DFT results

DFT (LDA) gives WCoGe [P-62m, #189] (keeping the WPdGe lattice) a net spin moment of 0.3 Bohr magnetons per atom.
TPSS predicts that C14 NbFe2 ((0001) biaxial strain, ε = -3%) (remark: doubtful) has a net spin moment of 0.2 Bohr magnetons per atom.
DFT (LDA) predicts that TiNbCu3 [I4mm] (+1.5% biaxial strain in the (001) plane) has a net spin moment of 0.0 Bohr magnetons per atom.
DFT-PBEsol predicts that RhCo4Ni [P3m1] (at 4 GPa) has a net spin moment of 1.3 Bohr magnetons per atom.
DFT-PBE predicts that Mn2PdZn [P4/mmm, #123] ((001) biaxial strain, ε = +1.2%) (remark: not the ground state) has a net spin moment of 1.9 Bohr magnetons per atom.
PBE+U predicts that Mn3AgO6 [Cc] has a net spin moment of 1.0 Bohr magnetons per atom.
DFT-PBEsol gives Ni3Ga [Pm-3m] (on the lattice of Ni3Si) a net spin moment of 0.1 Bohr magnetons per atom. Experiment gives Ni3Ga (Pm-3m) a saturation moment per atom of 0.029 μB (doped with 0.1 at.% Fe; printed per Fe atom, magnetization).
DFT-PBE gives Ti3Ni12Ga [P-6m2, #187] a net spin moment of 0.0 Bohr magnetons per atom.
DFT-r2SCAN gives Sr2Ni7F18 [P-1, #2] a net spin moment of 0.1 Bohr magnetons per atom.
vdW-DF-cx predicts that MoVS4 [P-6m2] (at 1 GPa) has a net spin moment of 0.1 Bohr magnetons per atom.
DFT-PBEsol predicts that In3V3As8 [Pm, #6] has a net spin moment of 0.1 Bohr magnetons per atom.
DFT-PBEsol gives CrFeNi2 [Pmmm, #47] a net spin moment of 0.0 Bohr magnetons per atom.